Calculated properties

At the r2SCAN+rVV10 level, the bilayer of WSSe (Se-W-S from the bottom) over WSSe (S-W-Se from the bottom) along the sliding path from AbA BcB to AbA CaC (+2% equibiaxial strain, bottom-up stacking notation, uppercase anions) (remark: this method missed its lab check) shows a width of a shear domain wall (Frenkel-Kontorova model) of 4.36 nm.